Computed values

- clean NiO(100), etch step COF2(g) → COF (on 1 Ni and 1 O) + F (on 2 Ni), with the surface's Ni-O parted (COF2 breaking its C-F bond), 1.38 nm² supercell: r²SCAN+rVV10 (remark: no Hubbard U; the saddle covers only a later part of the step; the saddle covers only part of the step; the saddle may be that of another motion) transition-state Bader charge of the reacting Ni atom 1.31 e, transition-state Bader charge of the reacting O atom -1.29 e, transition-state Bader charge of the reacting C atom 2.40 e, transition-state Bader charge of the reacting F atom -0.75 e
- silanol-terminated SiO2(101) in the α-cristobalite structure, α_OH = 4.9 OH/nm² (single silanols only), reaction O-Ni(C5H5)* + HCOOH → O-Ni(O2CH)* + CpH (co-reactant's ligand exchange; following O-H* + NiCp2 → O-Ni(C5H5)* + CpH; the grafted Ni is bonded to one O of the surface), 1.63 nm² supercell: r²SCAN+rVV10 transition-state Bader charge of the reacting Ni atom 0.98 e, transition-state Bader charge of the reacting H atom 0.40 e